First-principles data

We ran r2SCAN+rVV10 on the reaction InCH3(g) → InCH3* (adsorption of a growth species) on clean AlAs(001) c(4×4)β (slab area 1.28 nm² per cell) (remark: a bond of the slab itself opens) and found that its shortest bond from the adsorbed In to the surface's As is 2.74 Å, its Hirshfeld charge of the adsorbed In atom is 0.30 e and its Hirshfeld charge of the adsorbed C atom is -0.23 e.